Calculated properties

CuTiMn in P4/nmm, no. 129
functional: RPA@r2SCAN
enthalpy of formation: 0.03 eV atom⁻¹

Zn<sub>2</sub>SbV<sub>3</sub>O<sub>8</sub> in R-3m, no. 166
functional: PBEsol
remark: not the ground state
enthalpy of formation: -1.79 eV atom⁻¹

Ba2UP2O10 in C2/m, +2.25% biaxial strain in the (100) plane, other dimensions held
functional: PET-MAD-S 1.6 (machine-learned potential)
E<sub>strain</sub>: 5.060 meV/atom
direction-averaged in-plane stress σ<sub>ip</sub> (positive for tension): 2.173 GPa

Li2NiIn in F-43m
functional: PBEsol
remark: without LO-TO splitting
ω<sub>max</sub>(Γ): 415 cm^-1

C<sub>2</sub>H<sub>4</sub>P<sub>4</sub> in Cc, no. 9, at a pressure of 1.5 GPa
functional: r2SCAN+D3(BJ)
theoretical bandgap energy: 1.43 eV

Ta2CoCuAl4 in R-3m
functional: SevenNet-0 (machine-learned potential)
min. optical phonon freq. at Γ (imag. as negative): -37.11 cm^-1

Cu2CoSe3 in Pmmn
functional: LDA
N(E) within ~0.4 eV of E<sub>F</sub>: 0.715 states/eV per atom

BaPb2Te3 in P-3m1
functional: HSE06
theoretical lowest direct band-gap energy E<sub>dir</sub>: 1.793 eV
shear modulus (VRH average): 21.72 GPa
isotropic Young's modulus in the Voigt–Reuss–Hill (VRH) scheme: 54.63 GPa
C<sub>11</sub>: 63.56 GPa
C<sub>12</sub>: 17.05 GPa
C<sub>13</sub>: 29.70 GPa

InAlAs2 in P3m1, -2% biaxial strain in the (11-20) plane
functional: GW (G₀W₀@r2SCAN)
theoretical lowest direct band-gap energy E<sub>dir</sub>: 1.683 eV

Pb<sub>2</sub>InPd<sub>2</sub>RuMg<sub>3</sub> in Amm2, no. 38, constrained to the Mg<sub>3</sub>RuPd<sub>2</sub>InGe<sub>2</sub> lattice
functional: rev-vdW-DF2
remark: doubtful
N(E) within ~0.2 eV of E<sub>F</sub>: 0.387 states/eV per atom

ordered Mg<sub>0.25</sub>Zn<sub>0.75</sub>Te in P3m1, no. 156
functional: PBEsol
remark: doubtful
ε<sub>s</sub>: 10.5

Sn<sub>3</sub>CuAgNi<sub>7</sub> in Imm2, no. 44
functional: HSE06
enthalpy of formation: -0.10 eV atom⁻¹